{"formula": "Ti2MoC2Si", "sg": "P-6m2", "xc": "LDA", "mean atomic volume [Å³ per atom]": 11.4}
{"formula": "Al2InGa2N5", "sg": "R3m", "case": "+1% isotropic strain within the (0001) plane", "xc": "LDA", "mean atomic volume [Å³ per atom]": 9.5}
{"formula": "Ge5C", "sg": "P3m1", "xc": "r²SCAN", "mean atomic volume [Å³ per atom]": 19.2}
{"formula": "Ni4CoSi10", "sg": "R-3m", "case": "-0.75% uniaxial strain parallel to [0001]", "xc": "GFN1-xTB (tight binding)", "mean atomic volume [Å³ per atom]": 14.6}
{"formula": "In2PSb", "sg": "P3m1", "case": "+1% uniaxial strain parallel to [0001]", "xc": "SevenNet-l3i5 (machine-learned potential)", "mean atomic volume [Å³ per atom]": 31.8}
{"formula": "ZrHfSi2O8", "sg": "I-4m2", "xc": "PBEsol", "mean atomic volume [Å³ per atom]": 10.8}
{"formula": "Ni4SiGe3", "sg": "Pm", "case": "+1.6% isotropic strain within the (010) plane", "xc": "PBE", "mean atomic volume [Å³ per atom]": 13.5}
{"formula": "TiZr2HfS8", "sg": "P-4m2", "xc": "MACE-MPA-0 (machine-learned potential)", "mean atomic volume [Å³ per atom]": 20.1}